[WC] Ag (silver), point defect Hg_Ag, 1 in 27 (remark: doubtful): mean density of states in a window of roughly ±0.4 eV centred on EF = 0.310 states/eV per atom
[LAK] AlAsIn3P3 (space group Aem2): calculated energy band gap = 1.90 eV
[LDA] Ga2NbTi (space group Pmmm), (110) surface, 11.4 Å film: electron work function = 4.78 eV
[PET-OMat-S (machine-learned potential)] AlN3Y2 (space group Immm): bulk modulus B0 = 162 GPa